DFT results

Q: What does scalar-relativistic Hartree-Fock give for an isolated system of one neutral zinc atom and one neutral ruthenium atom (lowest electronic state found, relative to the separate atoms) (remark: not checked against measurements)?
A: The interaction potential at an internuclear distance of 0.3 Å is 8361.2 eV, the interaction potential at an internuclear distance of 0.35 Å is 5621.2 eV, the interaction potential at an internuclear distance of 0.4 Å is 3889.4 eV, the interaction potential at an internuclear distance of 0.45 Å is 2790.9 eV, the interaction potential at an internuclear distance of 0.5 Å is 2052.7 eV and the interaction potential at an internuclear distance of 0.6 Å is 1071.2 eV.

Q: What does scalar-relativistic r2SCAN give for an isolated system of one neutral helium atom and one neutral sulfur atom (lowest electronic state found, relative to the separate atoms) (remark: not checked against measurements)?
A: The interaction potential at an internuclear distance of 1.2 Å is 3.219 eV, the interaction potential at an internuclear distance of 1.3 Å is 2.505 eV, the interaction potential at an internuclear distance of 1.4 Å is 2.137 eV, the interaction potential at an internuclear distance of 1.5 Å is 1.957 eV, the interaction potential at an internuclear distance of 1.6 Å is 1.879 eV and the interaction potential at an internuclear distance of 1.8 Å is 1.084 eV.

Task: estimate the scalar-relativistic MP2 result for an isolated system of one neutral potassium atom and one neutral rhenium atom (lowest electronic state found, relative to the separate atoms) (remark: not checked against measurements; lacks spin-orbit coupling, which matters here).
Answer: interaction potential at an internuclear distance of 1 Å 141.3 eV, interaction potential at an internuclear distance of 1.1 Å 90.37 eV, interaction potential at an internuclear distance of 1.2 Å 59.16 eV, interaction potential at an internuclear distance of 1.3 Å 39.36 eV, interaction potential at an internuclear distance of 1.4 Å 26.35 eV and interaction potential at an internuclear distance of 1.5 Å 17.56 eV

Q: What does scalar-relativistic Hartree-Fock give for an isolated system of one neutral selenium atom and one neutral silver atom (lowest electronic state found, relative to the separate atoms) (remark: not checked against measurements)?
A: The interaction potential at an internuclear distance of 0.7 Å is 767.5 eV, the interaction potential at an internuclear distance of 0.8 Å is 475.6 eV, the interaction potential at an internuclear distance of 0.9 Å is 295.6 eV, the interaction potential at an internuclear distance of 1 Å is 181.7 eV, the interaction potential at an internuclear distance of 1.1 Å is 112.7 eV and the interaction potential at an internuclear distance of 1.2 Å is 71.21 eV.

Task: estimate the scalar-relativistic r2SCAN result for an isolated pair of neutral Li and In atoms (lowest electronic state found, relative to the separate atoms) (remark: not checked against measurements).
Answer: interaction potential at an internuclear distance of 0.1 Å 9841.5 eV, interaction potential at an internuclear distance of 0.125 Å 6783.7 eV, interaction potential at an internuclear distance of 0.15 Å 4935.0 eV, interaction potential at an internuclear distance of 0.2 Å 2931.3 eV, interaction potential at an internuclear distance of 0.25 Å 1890.7 eV and interaction potential at an internuclear distance of 0.3 Å 1259.7 eV

Q: What does scalar-relativistic LDA give for an isolated system of one neutral molybdenum atom and one neutral iridium atom (lowest electronic state found, relative to the separate atoms) (remark: not checked against measurements; lacks spin-orbit coupling, which matters here)?
A: The interaction potential at an internuclear distance of 1.8 Å is -4.293 eV and the interaction potential at an internuclear distance of 2 Å is -6.121 eV.

Q: What does scalar-relativistic ωB97M-V give for an isolated pair of neutral Ar and La atoms (lowest electronic state found, relative to the separate atoms) (remark: not checked against measurements)?
A: The interaction potential at an internuclear distance of 3.25 Å is 0.079 eV and the interaction potential at an internuclear distance of 3.5 Å is 0.046 eV.

Task: estimate the scalar-relativistic MP2 result for an isolated pair of neutral K and La atoms (lowest electronic state found, relative to the separate atoms) (remark: not checked against measurements).
Answer: interaction potential at an internuclear distance of 0.45 Å 2440.0 eV, interaction potential at an internuclear distance of 0.5 Å 1817.9 eV, interaction potential at an internuclear distance of 0.6 Å 1027.6 eV, interaction potential at an internuclear distance of 0.7 Å 617.2 eV, interaction potential at an internuclear distance of 0.8 Å 397.2 eV and interaction potential at an internuclear distance of 0.9 Å 267.8 eV

Q: What does scalar-relativistic PBE0 give for an isolated system of one neutral neon atom and one neutral iodine atom (lowest electronic state found, relative to the separate atoms) (remark: not checked against measurements)?
A: The interaction potential at an internuclear distance of 1.8 Å is 4.257 eV, the interaction potential at an internuclear distance of 2 Å is 2.137 eV, the interaction potential at an internuclear distance of 2.2 Å is 1.055 eV, the interaction potential at an internuclear distance of 2.4 Å is 0.510 eV, the interaction potential at an internuclear distance of 2.6 Å is 0.239 eV and the interaction potential at an internuclear distance of 2.8 Å is 0.106 eV.

Task: estimate the scalar-relativistic Hartree-Fock result for an isolated system of one neutral phosphorus atom and one neutral sulfur atom (lowest electronic state found, relative to the separate atoms) (remark: not checked against measurements).
Answer: interaction potential at an internuclear distance of 0.9 Å 103.8 eV, interaction potential at an internuclear distance of 1 Å 69.72 eV, interaction potential at an internuclear distance of 1.1 Å 44.92 eV, interaction potential at an internuclear distance of 1.2 Å 27.35 eV, interaction potential at an internuclear distance of 1.3 Å 15.53 eV and interaction potential at an internuclear distance of 1.4 Å 7.904 eV

Q: What does scalar-relativistic CCSD(T) give for an isolated system of one neutral boron atom and one neutral iron atom (lowest electronic state found, relative to the separate atoms) (remark: not checked against measurements)?
A: The interaction potential at an internuclear distance of 0.35 Å is 757.4 eV, the interaction potential at an internuclear distance of 0.4 Å is 540.4 eV, the interaction potential at an internuclear distance of 0.45 Å is 396.4 eV, the interaction potential at an internuclear distance of 0.5 Å is 293.6 eV, the interaction potential at an internuclear distance of 0.6 Å is 160.1 eV and the interaction potential at an internuclear distance of 0.7 Å is 87.81 eV.

Task: estimate the scalar-relativistic CCSD(T) result for an isolated system of one neutral titanium atom and one neutral palladium atom (lowest electronic state found, relative to the separate atoms) (remark: not checked against measurements).
Answer: interaction potential at an internuclear distance of 0.7 Å 543.8 eV, interaction potential at an internuclear distance of 0.8 Å 310.8 eV, interaction potential at an internuclear distance of 0.9 Å 184.5 eV, interaction potential at an internuclear distance of 1 Å 112.6 eV, interaction potential at an internuclear distance of 1.1 Å 69.50 eV and interaction potential at an internuclear distance of 1.2 Å 42.20 eV

Task: estimate the scalar-relativistic LDA result for an isolated pair of neutral Ti and Rh atoms (lowest electronic state found, relative to the separate atoms) (remark: not checked against measurements).
Answer: interaction potential at an internuclear distance of 0.25 Å 10153.1 eV, interaction potential at an internuclear distance of 0.3 Å 6716.2 eV, interaction potential at an internuclear distance of 0.35 Å 4492.4 eV, interaction potential at an internuclear distance of 0.4 Å 3133.1 eV, interaction potential at an internuclear distance of 0.45 Å 2252.0 eV and interaction potential at an internuclear distance of 0.5 Å 1656.2 eV

Task: estimate the scalar-relativistic Hartree-Fock result for an isolated system of one neutral fluorine atom and one neutral argon atom (lowest electronic state found, relative to the separate atoms) (remark: not checked against measurements).
Answer: interaction potential at an internuclear distance of 2.4 Å 0.251 eV

Task: estimate the scalar-relativistic ωB97M-V result for an isolated pair of neutral Ti and W atoms (lowest electronic state found, relative to the separate atoms) (remark: not checked against measurements).
Answer: interaction potential at an internuclear distance of 0.7 Å 640.9 eV, interaction potential at an internuclear distance of 0.8 Å 366.6 eV and interaction potential at an internuclear distance of 0.9 Å 213.0 eV

Task: estimate the scalar-relativistic ωB97M-V result for an isolated pair of neutral Sc and Tc atoms (lowest electronic state found, relative to the separate atoms) (remark: not checked against measurements).
Answer: interaction potential at an internuclear distance of 2 Å -1.959 eV

Task: estimate the scalar-relativistic r2SCAN result for an isolated system of one neutral fluorine atom and one neutral arsenic atom (lowest electronic state found, relative to the separate atoms) (remark: not checked against measurements).
Answer: interaction potential at an internuclear distance of 0.45 Å 816.9 eV, interaction potential at an internuclear distance of 0.5 Å 599.4 eV, interaction potential at an internuclear distance of 0.6 Å 343.4 eV, interaction potential at an internuclear distance of 0.7 Å 207.3 eV, interaction potential at an internuclear distance of 0.8 Å 122.1 eV and interaction potential at an internuclear distance of 0.9 Å 69.15 eV

Q: What does scalar-relativistic r2SCAN give for an isolated system of one neutral bromine atom and one neutral cesium atom (lowest electronic state found, relative to the separate atoms) (remark: not checked against measurements)?
A: The interaction potential at an internuclear distance of 0.7 Å is 953.3 eV, the interaction potential at an internuclear distance of 0.8 Å is 580.9 eV, the interaction potential at an internuclear distance of 0.9 Å is 368.8 eV, the interaction potential at an internuclear distance of 1 Å is 245.0 eV, the interaction potential at an internuclear distance of 1.1 Å is 168.0 eV and the interaction potential at an internuclear distance of 1.2 Å is 117.1 eV.

Q: What does scalar-relativistic CCSD(T) give for an isolated system of one neutral oxygen atom and one neutral lanthanum atom (lowest electronic state found, relative to the separate atoms) (remark: not checked against measurements; less sure, as one determinant describes the pair poorly)?
A: The interaction potential at an internuclear distance of 0.3 Å is 3298.0 eV.

Q: What does scalar-relativistic CCSD(T) give for an isolated system of one neutral sodium atom and one neutral lead atom (lowest electronic state found, relative to the separate atoms) (remark: not checked against measurements; lacks spin-orbit coupling, which matters here)?
A: The interaction potential at an internuclear distance of 2.6 Å is -0.896 eV.

Task: estimate the scalar-relativistic Hartree-Fock result for an isolated system of one neutral chromium atom and one neutral selenium atom (lowest electronic state found, relative to the separate atoms) (remark: not checked against measurements).
Answer: interaction potential at an internuclear distance of 1.2 Å 47.48 eV, interaction potential at an internuclear distance of 1.3 Å 31.53 eV, interaction potential at an internuclear distance of 1.4 Å 21.23 eV, interaction potential at an internuclear distance of 1.5 Å 14.16 eV, interaction potential at an internuclear distance of 1.6 Å 8.947 eV and interaction potential at an internuclear distance of 1.8 Å 3.074 eV

Q: What does scalar-relativistic MP2 give for an isolated system of one neutral lithium atom and one neutral sodium atom (lowest electronic state found, relative to the separate atoms) (remark: not checked against measurements)?
A: The interaction potential at an internuclear distance of 0.05 Å is 6910.2 eV, the interaction potential at an internuclear distance of 0.07 Å is 4445.6 eV, the interaction potential at an internuclear distance of 0.1 Å is 2685.2 eV, the interaction potential at an internuclear distance of 0.125 Å is 1902.6 eV, the interaction potential at an internuclear distance of 0.15 Å is 1403.9 eV and the interaction potential at an internuclear distance of 0.2 Å is 830.0 eV.

Q: What does scalar-relativistic Hartree-Fock give for an isolated pair of neutral Ge and Os atoms (lowest electronic state found, relative to the separate atoms) (remark: not checked against measurements)?
A: The interaction potential at an internuclear distance of 0.35 Å is 8386.7 eV, the interaction potential at an internuclear distance of 0.4 Å is 5708.9 eV, the interaction potential at an internuclear distance of 0.45 Å is 4021.2 eV, the interaction potential at an internuclear distance of 0.5 Å is 2890.9 eV, the interaction potential at an internuclear distance of 0.6 Å is 1512.7 eV and the interaction potential at an internuclear distance of 0.7 Å is 830.9 eV.

Q: What does scalar-relativistic Hartree-Fock give for an isolated system of one neutral aluminum atom and one neutral krypton atom (lowest electronic state found, relative to the separate atoms) (remark: not checked against measurements)?
A: The interaction potential at an internuclear distance of 0.2 Å is 8902.6 eV, the interaction potential at an internuclear distance of 0.25 Å is 5566.3 eV, the interaction potential at an internuclear distance of 0.3 Å is 3628.7 eV, the interaction potential at an internuclear distance of 0.35 Å is 2472.3 eV, the interaction potential at an internuclear distance of 0.4 Å is 1759.4 eV and the interaction potential at an internuclear distance of 0.45 Å is 1300.8 eV.

Task: estimate the scalar-relativistic r2SCAN result for an isolated system of one neutral neon atom and one neutral tin atom (lowest electronic state found, relative to the separate atoms) (remark: not checked against measurements).
Answer: interaction potential at an internuclear distance of 1.1 Å 55.45 eV, interaction potential at an internuclear distance of 1.2 Å 34.67 eV, interaction potential at an internuclear distance of 1.3 Å 21.84 eV, interaction potential at an internuclear distance of 1.4 Å 13.90 eV, interaction potential at an internuclear distance of 1.5 Å 8.941 eV and interaction potential at an internuclear distance of 1.6 Å 5.813 eV

Task: estimate the scalar-relativistic ωB97M-V result for an isolated pair of neutral He and Sb atoms (lowest electronic state found, relative to the separate atoms) (remark: not checked against measurements).
Answer: interaction potential at an internuclear distance of 2.4 Å 0.459 eV, interaction potential at an internuclear distance of 2.6 Å 0.256 eV, interaction potential at an internuclear distance of 2.8 Å 0.141 eV, interaction potential at an internuclear distance of 3 Å 0.076 eV and interaction potential at an internuclear distance of 3.25 Å 0.034 eV

Q: What does scalar-relativistic CCSD(T) give for an isolated system of one neutral boron atom and one neutral platinum atom (lowest electronic state found, relative to the separate atoms) (remark: not checked against measurements; lacks spin-orbit coupling, which matters here)?
A: The interaction potential at an internuclear distance of 1.4 Å is -1.667 eV and the interaction potential at an internuclear distance of 1.5 Å is -3.922 eV.

Q: What does scalar-relativistic PBE0 give for an isolated system of one neutral helium atom and one neutral tungsten atom (lowest electronic state found, relative to the separate atoms) (remark: not checked against measurements; lacks spin-orbit coupling, which matters here)?
A: The interaction potential at an internuclear distance of 2 Å is 0.604 eV, the interaction potential at an internuclear distance of 2.2 Å is 0.372 eV, the interaction potential at an internuclear distance of 2.4 Å is 0.233 eV, the interaction potential at an internuclear distance of 2.6 Å is 0.144 eV, the interaction potential at an internuclear distance of 2.8 Å is 0.088 eV and the interaction potential at an internuclear distance of 3 Å is 0.052 eV.

Q: What does scalar-relativistic PBE0 give for a pair of neutral P atoms in vacuum (lowest electronic state found, relative to the separate atoms) (remark: not checked against measurements)?
A: The interaction potential at an internuclear distance of 0.9 Å is 91.64 eV, the interaction potential at an internuclear distance of 1 Å is 61.47 eV, the interaction potential at an internuclear distance of 1.1 Å is 39.67 eV, the interaction potential at an internuclear distance of 1.2 Å is 23.74 eV, the interaction potential at an internuclear distance of 1.3 Å is 12.58 eV and the interaction potential at an internuclear distance of 1.4 Å is 5.144 eV.

Q: What does scalar-relativistic CCSD(T) give for an isolated system of one neutral chromium atom and one neutral strontium atom (lowest electronic state found, relative to the separate atoms) (remark: not checked against measurements)?
A: The interaction potential at an internuclear distance of 2.8 Å is -0.184 eV.

Task: estimate the scalar-relativistic LDA result for an isolated system of one neutral niobium atom and one neutral osmium atom (lowest electronic state found, relative to the separate atoms) (remark: not checked against measurements).
Answer: interaction potential at an internuclear distance of 0.35 Å 10420.1 eV, interaction potential at an internuclear distance of 0.4 Å 7147.7 eV, interaction potential at an internuclear distance of 0.45 Å 4996.3 eV, interaction potential at an internuclear distance of 0.5 Å 3522.7 eV, interaction potential at an internuclear distance of 0.6 Å 1874.0 eV and interaction potential at an internuclear distance of 0.7 Å 1072.4 eV

Q: What does scalar-relativistic Hartree-Fock give for an isolated system of one neutral copper atom and one neutral rhodium atom (lowest electronic state found, relative to the separate atoms) (remark: not checked against measurements)?
A: The interaction potential at an internuclear distance of 1.3 Å is 34.13 eV, the interaction potential at an internuclear distance of 1.4 Å is 22.61 eV, the interaction potential at an internuclear distance of 1.5 Å is 15.17 eV, the interaction potential at an internuclear distance of 1.6 Å is 10.06 eV, the interaction potential at an internuclear distance of 1.8 Å is 4.193 eV and the interaction potential at an internuclear distance of 2 Å is 1.560 eV.